First-principles data

methylated amorphous SiO<sub>2</sub> as a model for SiOCH, with 2.8 Si–CH<sub>3</sub> nm⁻² and 1.4 OH nm⁻², reaction [C9H17N2]* + Ru(tmm)(CO)3 → [C9H17N2]Ru(tmm)(CO)2* + CO (Ru(tmm)(CO)3 = tricarbonyl(trimethylenemethane)ruthenium) at a full inhibitor layer of 1,3-diisopropylimidazol-2-ylidene (bound by IiPr + H* → C9H17N2*; 0.7 per nm²), 1.45 nm² cell by r2SCAN+rVV10 (remark: not checked against measurements; a product has no bond to the surface, and might desorb; one patch of a glass that a learned potential made; the slab may have a lower form) => reaction energy (from the separated reactants to the adsorbed products) 1.60 eV
TiN (100), bare, reaction RuCpEt(CO)2 → Ru(C5H5)(CO)2* + Et* (RuCpEt(CO)2 = dicarbonyl(cyclopentadienyl)(ethyl)ruthenium) at a full inhibitor layer of acetylacetone (enol) (bound by Hacac → C5H7O2* + ½ H2; 3.4 per nm²), less one molecule per cell,, 1.78 nm² cell by r2SCAN+rVV10 (remark: not checked against measurements) => reaction energy (from the separated reactants to the adsorbed products) -1.11 eV
amorphous HfO<sub>2</sub> with 6.7×10¹⁴ OH/cm², reaction O-H* + HfCpCl3 → O-Hf(C5H5)Cl2* + HCl (HfCpCl3 = trichloro(cyclopentadienyl)hafnium) at a full inhibitor layer of acetic acid (bound by AcOH + OH* → C2H3O2* + H2O; 6.7 per nm²), less one molecule per cell,, 1.19 nm² cell, gas at 10 Pa by transition-state theory on r2SCAN+rVV10 (remark: not checked against measurements; a surface atom is drawn up, over an unknown barrier; from a constrained structure, not a true saddle; one patch of a glass that a learned potential made; with estimated vibrations) => log10 of the prefactor of the reaction from the adsorbed state in s⁻¹ (250 °C) 12.1, log10 of the rate constant of the reaction from the adsorbed state in s⁻¹ (250 °C) -10.6
bare Cu(111), reaction [CH3O3S]* + Hf(NMe2)4 → NMe2* + [CH3O3S]Hf(NMe2)3* (Hf(NMe2)4 = tetrakis(dimethylamido)hafnium) at a full inhibitor layer of methanesulfonic acid (bound by MeSO3H → CH3SO3* + ½ H2; 5.4 per nm²), 1.48 nm² cell, gas at 10 Pa by transition-state theory on optB88-vdW//r2SCAN+rVV10 (remark: not checked against measurements; a lower path may exist; an inhibitor lifts off the surface, over an unknown barrier; from a constrained structure, not a true saddle; includes a rearrangement of the surface; other bonds change too; the reference layer relaxed to a lower form; the top may be a constrained point on the way into the layer; with estimated vibrations) => log10 of the rate constant of the reaction from the adsorbed state in s⁻¹ (250 °C) 3.1
rutile SnO<sub>2</sub>(110), hydroxylated (terminal OH: 4.7 nm⁻², bridging OH: 4.7 nm⁻²), reaction O-[C3H9Si]* + Ru(EtCp)2 → O-Ru(EtCp)* + [C3H9Si]EtCp (Ru(EtCp)2 = bis(ethylcyclopentadienyl)ruthenium) at a full inhibitor layer of (dimethylamino)trimethylsilane (bound by SiMe3(NMe2) + H* → SiC3H9* + C2H7N; 2.3 per nm²), 1.29 nm² cell by HSE06-D3(BJ)//r2SCAN+rVV10 (remark: not checked against measurements; from a constrained structure, not a true saddle; sensitive to the slab's thickness) => transition-state energy (relative to the separated reactants) 5.74 eV, activation barrier (from the adsorbed state) 6.30 eV
bare Ru(0001) surface, H2O adsorbed on a full inhibitor layer of isopropanol (bound by iPrOH → C3H7O* + ½ H2; 3.8 per nm²), 1.57 nm² cell by transition-state theory on r2SCAN+rVV10 (remark: this method missed its lab check on layers' densities and losses; includes a rearrangement of the surface) => Arrhenius activation energy of molecular desorption (250 °C) 0.56 eV, log10 of the prefactor of molecular desorption in s⁻¹ (250 °C) 16.9, log10 of the rate constant of molecular desorption in s⁻¹ (150 °C) 10.2, log10 of the rate constant of molecular desorption in s⁻¹ (250 °C) 11.5, log10 of the rate constant of molecular desorption in s⁻¹ (350 °C) 12.3, log10 of the rate constant of molecular desorption in s⁻¹ (450 °C) 12.9
β-Si3N4(0001) with 6.0 OH and 6.0 NH per nm², carrying the product of O-H* + Ru(cymene)(chd) → O-Ru(cymene)(chd·H)*, reaction Ru(cymene)(chd·H)* + H2 → RuH(cymene)* + chd·H2, 1.50 nm² cell, gas at 10 Pa by transition-state theory on HSE06-D3(BJ)//r2SCAN+rVV10 (remark: not checked against measurements; the slab has a lower form) => Arrhenius activation energy of desorption of the gaseous product (250 °C) 0.38 eV, log10 of the rate constant of desorption of the gaseous product in s⁻¹ (250 °C) 12.9
Si<sub>0.5</sub>Ge<sub>0.5</sub>(100) with OH on each dimer's Si and H on its Ge, on alternate sides of the row, reaction Ge-H* + RuO4 → Ge-(RuO4·H)*, 1.22 nm² cell by HSE06-D3(BJ)//r2SCAN+rVV10 (remark: r2SCAN+rVV10 missed its lab check on barriers; its electronic state is in doubt; one random arrangement of the alloy) => transition-state energy (relative to the separated reactants) -0.58 eV
bare Rh(111), HfCl4 adsorbed on a full inhibitor layer of aniline (bound by aniline → C6H6N* + ½ H2; 3.0 per nm²), 0.99 nm² cell by transition-state theory on rev-vdW-DF2//r2SCAN+rVV10 (remark: not checked against measurements; its electronic state is in doubt; r2SCAN+rVV10's magnetism here may be an artefact; with estimated vibrations) => Arrhenius activation energy of molecular desorption (250 °C) 0.89 eV, log10 of the rate constant of molecular desorption in s⁻¹ (150 °C) 6.8, log10 of the rate constant of molecular desorption in s⁻¹ (250 °C) 8.9, log10 of the rate constant of molecular desorption in s⁻¹ (350 °C) 10.2
amorphous Si<sub>2</sub>N<sub>2</sub>O surface model with NH<sub>2</sub>, OH and NH groups at respective areal densities of 1.7, 3.4 and 3.4 nm⁻², reaction O-H* + Hf(NMe2)4 → O-Hf(NMe2)3* + HNMe2 (Hf(NMe2)4 = tetrakis(dimethylamido)hafnium) at a full inhibitor layer of (dimethylamino)trimethylsilane (bound by SiMe3(NMe2) + H* → SiC3H9* + C2H7N; 2.5 per nm²), less one molecule per cell,, 1.18 nm² cell, gas at 10 Pa by transition-state theory on rev-vdW-DF2//r2SCAN+rVV10 (remark: not checked against measurements; its edge-sharing tetrahedra may be unusually reactive; one patch of a glass that a learned potential made; the slab has a lower form; with estimated vibrations) => Arrhenius activation energy of the reaction from the adsorbed state (250 °C) 0.71 eV, log10 of the rate constant of the reaction from the adsorbed state in s⁻¹ (250 °C) 1.7, log10 of the reverse rate constant in s⁻¹ (250 °C) 7.6, log10 of the reaction probability per collision (250 °C) -11.3
bare W(110) surface, MoCl5 adsorbed on a full inhibitor layer of CF3C2H4SH (bound by CF3C2H4SH → C3H4SF3* + ½ H2; 6.1 per nm²), 1.48 nm² cell by rev-vdW-DF2//r2SCAN+rVV10 (remark: not checked against measurements) => molecular adsorption energy (negative if bound) -0.29 eV
bare Co(0001) surface, reaction MoO2Cl2 → MoOCl2* + O* at a full inhibitor layer of butylphosphonic acid (bound by BuPO3H2 → PC4H10O3* + ½ H2; 5.4 per nm²), 1.47 nm² cell by optB88-vdW//r2SCAN+rVV10 (remark: not checked against measurements; the inhibitors move aside, over an unknown barrier) => reaction energy (from the separated reactants to the adsorbed products) 1.72 eV
amorphous WO<sub>3</sub> surface bearing 4.1 OH groups per square nanometer, a model of the native oxide on W metal, H2O adsorbed on a full inhibitor layer of 3-hexyne (bound by hexyne + H* → C6H11*; 2.7 per nm²), 1.46 nm² cell by rev-vdW-DF2//r2SCAN+rVV10 (remark: r2SCAN+rVV10 missed its lab check on layers' densities and losses; one patch of a glass that a learned potential made) => molecular adsorption energy (negative if bound) -0.39 eV
amorphous MoO3 with 4.1 OH per nm² (a model of molybdenum's native oxide), reaction O-H* + Ru(tmm)(CO)3 → O-Ru(CO)3(tmm·H)* (Ru(tmm)(CO)3 = tricarbonyl(trimethylenemethane)ruthenium) at a full inhibitor layer of bis(dimethylamino)dimethylsilane (bound by SiMe2(NMe2)2 + H* → SiC4H12N* + C2H7N; 2.0 per nm²), 1.46 nm² cell, gas at 10 Pa by transition-state theory on optB88-vdW//r2SCAN+rVV10 (remark: not checked against measurements; a structure isn't fully relaxed; from a constrained structure, not a true saddle; one patch of a glass that a learned potential made; with estimated vibrations) => Arrhenius activation energy of the reaction from the adsorbed state (250 °C) 1.48 eV, log10 of the rate constant of the reaction from the adsorbed state in s⁻¹ (250 °C) -1.1, log10 of the reverse rate constant in s⁻¹ (250 °C) 3.4, log10 of the forward rate per site in s⁻¹, ignoring the reverse reaction (250 °C) -8.3
amorphous Al<sub>2</sub>O<sub>3</sub> with 7.2×10¹⁴ OH/cm², reaction [C6H5N]H* + InMe3 → [C6H5N]InMe2* + CH4 (InMe3 = trimethylindium) at a full inhibitor layer of aniline (bound by aniline + OH* → C6H6N* + H2O; 4.5 per nm²), less one molecule per cell,, 1.11 nm² cell by HSE06-D3(BJ)//r2SCAN+rVV10 (remark: not checked against measurements; one patch of a glass that a learned potential made; the slab has a lower form) => transition-state energy (relative to the separated reactants) 0.43 eV, activation barrier (from the adsorbed state) 1.58 eV, reaction energy (from the separated reactants to the adsorbed products) -0.85 eV, reaction energy (from the separated reactants to the separated products) -0.99 eV
amorphous TiO<sub>2</sub> with adsorbed O-Mo(PhEt)(PhEt·H)* (OH density 4.1 per nm²) from the addition of bis(ethylbenzene)molybdenum to O-H* with no gas-phase byproduct, reaction Mo(PhEt)(PhEt·H)* + H2 → MoH(PhEt)* + PhEt·H2, 1.46 nm² cell, gas at 10 Pa by transition-state theory on HSE06-D3(BJ)//r2SCAN+rVV10 (remark: not checked against measurements; a lower path may exist; one patch of a glass that a learned potential made; other bonds change too; the precursor's own reaction is doubtful) => Arrhenius activation energy of the reaction from the adsorbed state (250 °C) 0.82 eV, log10 of the rate constant of the reaction from the adsorbed state in s⁻¹ (250 °C) 2.8, log10 of the reverse rate constant in s⁻¹ (250 °C) 11.8, log10 of the reaction probability per collision (250 °C) -10.5